* Mg1 N2 Sn1 (P-6m2): r2SCAN+D3(BJ) volume 12.7 Å³ per atom
* Hf2 N7 Ti5 (Immm), -1.2% biaxial strain in the (001) plane: PET-OMAD-S (machine-learned potential) volume 9.8 Å³ per atom
* Ag2LiScCl6 (Fm-3m), at 6 GPa: MACE-MPA-0 (machine-learned potential) volume 20.8 Å³ per atom
* HfTiVN3 (I4mm): r2SCAN volume 10.1 Å³ per atom
* N5 Sc4 Y1 (Immm): r2SCAN volume 12.1 Å³ per atom
* Nb1 P2 Ta1 (P-6): PET-MAD-S 1.6 (machine-learned potential) volume 18.0 Å³ per atom
* Hg2 S2 Se1 Zn1 (I-4m2): PET-OMAD-S (machine-learned potential) volume 24.1 Å³ per atom
* Pd1 Pt1 Si2 (Pmc2_1), +0.75% uniaxial strain along [010]: PBE volume 15.2 Å³ per atom